Calculated properties

rhombohedral ordered In$_{0.4}$Al$_{0.6}$As (R3m, #160), (0001) plane strained biaxially by +3% by HSEsol -> calculated smallest direct gap 1.341 eV
lonsdaleite (carbon) by HSE06@PBE -> calculated smallest direct gap 6.261 eV [expt.: C (diamond, Fd-3m): smallest direct gap 7.4 eV (298 K)]
monoclinic ordered Sn$_{0.25}$Ge$_{0.5}$Si$_{0.25}$O$_2$ (C2/m, #12), (001) plane strained biaxially by +1% by PBEsol+D3 -> calculated smallest direct gap 1.542 eV
cubic CsTlCl$_3$ (cesium thallium trichloride) (Fm$\bar{3}$m, #225) by HSE06@PBE -> calculated smallest direct gap 2.337 eV
ordered Hf$_{0.5}$Zr$_{0.5}$Se$_2$, 2D sheet, uniaxial Δa/a$_0$ = +3%, with a the shortest lattice vector by hybrid DFT (HSE06) -> calculated smallest direct gap 1.132 eV
rock-salt strontium oxide (Fm$\bar{3}$m, #225), pressure: 6 GPa by TPSS -> calculated smallest direct gap 3.462 eV [expt.: SrO (NaCl structure, Fm-3m) at ambient pressure: smallest direct gap 5.79 eV (2 K, at X)]
trigonal Lu$_2$Ge$_2$O$_5$ (P$\bar{3}$m1, #164) by HSE06@PBE -> calculated smallest direct gap 1.863 eV
tetragonal barium strontium tin oxide BaSr$_2$Sn$_3$O$_9$ (P4/mmm, #123), ε$_{biax}$ = +3% in the (001) plane, all other strains zero by HSE06@PBE -> calculated smallest direct gap 2.825 eV